{"compound": "an O vacancy near the interface of SiO2 on 4H-SiC(11-20)", "system": "4.4 Å into the amorphous SiO2 from interface 1, at a site bonded to 2 Si", "method": "r2SCAN", "remark": "one site in one model; shallow levels aren't counted", "q (stable for all E_F in the 4H-SiC gap) [e]": 0.00}